Simulation summary

Crystal, Space group, System, Method, Remark, Result
Ba₂IrN₆, #225, -, SCAN, doubtful: it includes the strain energy of another functional's geometry, enthalpy of formation 1.1 eV per atom
Ca2Au2Ga3Al, Cm, +2.4% uniaxial strain along [100], r²SCAN, -, volume 20 Å^3/atom
WTi3S7Te, Pm, -, r2SCAN+rVV10, -, enthalpy of formation -1.2 eV per atom
KLiZn3O4, Cm, "+1.5% biaxial strain in the (001) plane, other dimensions held", PBEsol, -, mh* (harmonic average over directions) 1.033 m_0; total energy per atom referenced to zero strain 3.055 meV per atom; average in-plane stress (tensile positive) 2.890 GPa
GaBi, #221, -, HSE06, -, calculated band gap Eg 0.0 eV
YLiO2, P63/mmc, -, RS-DDH, -, calculated smallest direct gap 5.894 eV; median optical transition energy E_med 11.52 eV
CrIrTe, #63, at a pressure of 6 GPa, r2SCAN+rVV10, -, spectral reflectance at 589 nm 56.36 %; optical constant n at 589 nm 5.045; k at 589 nm 3.114; optical constant n at 193 nm 1.504; k at 193 nm 1.995
Yb6TaO12, R-3, -, MACE-MPA-0 (machine-learned potential), doubtful: this method may have relaxed the cell to another structure than the given one; without LO-TO splitting, maximum zone-center phonon frequency (no LO-TO splitting) 744 cm^-1
ScInO₃, #194, -, LDA (VWN), doubtful, mh* (harmonic average over directions) 0.681 m_0
ordered Mg₀.₅Zn₀.₅S, #115, "(001) biaxial strain, ε = +1.5%", HSE06, -, calculated smallest direct gap 3.658 eV; total energy per atom referenced to zero strain 2.062 meV per atom; average in-plane stress (tensile positive) 1.060 GPa
FeCo₃, #194, -, AM05, -, net spin moment 1.8 μ_B/atom
ordered Hf₀.₅Ti₂.₅C₂, #156, at a pressure of 16 GPa, r²SCAN, -, unit-cell parameter a 3.018 Å; cell length c 14.78 Å; density 6.635 g/cm³; average nearest-neighbor distance 2.077 Å; min. Ti–1NN distance 2.033 Å; first-shell Ti bond distance (max.) 2.163 Å